Simulation summary

We ran DFT-PBEsol on ordered V5In0.5Ga0.5 (C2/m, #12) and found that its compression modulus is 179 GPa.
When ordered Cd0.2Mg0.4Zn0.4S0.4Te0.6 (Cm, #8) is calculated with PET-OMAD-S+D3(BJ) (machine-learned potential), the compression modulus is 52 GPa.
We ran DFT-PBEsol on AlRh2NiC (P4/mmm, #123) and found that its compression modulus is 243 GPa.
When LaPtNi (Imma, #74) is calculated with PET-OMat-S (machine-learned potential), the compression modulus is 116 GPa.
We ran PET-OMat-S (machine-learned potential) on ordered Ta1.5Nb0.5Rh2In (Amm2, #38) and found that its compression modulus is 148 GPa.
When Sr2SCl2 (P-3m1, #164) is calculated with optB88-vdW (remark: doubtful: it relaxed to a cell whose proportions differ from the given one's by over 8%), the compression modulus is 35 GPa.
When TaNb2WP4 (Pmm2, #25) is calculated with DFT-PBEsol, the compression modulus is 221 GPa.
When NaCd2InBr6 (R3, #146) is calculated with DFT-PBEsol, the compression modulus is 28 GPa.
When TaCuAl (P4/nmm) is calculated with PET-OMat-S (machine-learned potential), the compression modulus is 133 GPa.
We ran r²SCAN+D3(BJ) on VSTe (P3m1, #156) and found that its compression modulus is 30 GPa.
When In2AlSbAs2 (Cm) is calculated with PET-OMAD-S (machine-learned potential), the compression modulus is 53 GPa.
When ordered SrCaSi0.5Ge0.5O4 (C2, #5) is calculated with DFT-PBEsol, the compression modulus is 93 GPa.